crystal & symmetry & method & result \\
\hline
CaPbAl4O8 & Imm2 & r2SCAN+rVV10 & volumetric mass density 4.52 g/cm3; energy relative to competing phases 36 meV/atom; crystal binding energy relative to isolated atoms 6.12 eV/atom \\
ZrSn2O6 & P-31m & HSE06 & total magnetic moment per atom 0.0 μ_B/atom \\
scheelite-type SrMoO4 & - & derived from a search for surface states (r2SCAN) & fraction of the bulk semilocal band gap retained at the surface 98 % \\
NdMnO4 & P21/c & r²SCAN & surface energy weighted by Wulff facet area fractions 0.67 J/m²; percentage area of the main crystallographic form in the equilibrium habit 46 %; flatness of the Wulff construction 1.09; elongation of the equilibrium morphology 1.48; equilibrium crystal shape (ECS) sphericity Ψ 0.862; ΔE_f (5 nm particle) -2.517 eV/atom \\